Crystal; Space group; Case; Method; Largest persistent d-electron local moment in the paramagnet [μB]; Instantaneous d-shell moment (maximum over sites) [μB]; Ratio of the quasiparticle effective mass to the band mass
RhCu2; P-62m; -; PBEsol+DMFT; 0.239; 1.191; 1.274
RhCuTe4; P2/m; -; PBEsol+DMFT; 0.043; 1.144; 1.020
ruthenium(IV) oxide; P4_2/mnm; -2.25% biaxial strain in the (001) plane, other dimensions held; PBEsol+DMFT; 0.504; 1.613; 1.523
Ta2Co; I4/mcm; +1% biaxial strain in the (110) plane; PBEsol+DMFT; 0.078; 1.436; 1.077
MoVP; P-62m; on the lattice of NbVP; PBEsol+DMFT; 0.205; 1.854; 1.203
titanium monofluoride; R-3m; +2% biaxial strain in the (0001) plane; PBEsol+DMFT; 0.078; 1.553; 1.257
CoNiAg4; P4/mmm; on the lattice of CoNiCu4; PBEsol+DMFT; 0.785; 1.487; 2.174
full-Heusler TiCo2Ge; -; +1% biaxial strain in the (110) plane; PBEsol+DMFT; 0.509; 1.444; 1.926